InAs(110) surface without adsorbates, reaction H2Se(g) → SeH* + H* (dissociative adsorption; SeH goes to the In atom and H to the As atom) at two bonded surface atoms (bare In and bare As), in-plane supercell area 1.57 nm² / r2SCAN+rVV10 / Bader charge of the reacting As atom at the transition state: -0.67 e / Bader charge of the reacting In atom at the transition state: 0.85 e / Bader charge of the reacting Se atom at the transition state: -0.20 e / Bader charge of the reacting H atom at the transition state: 0.04 e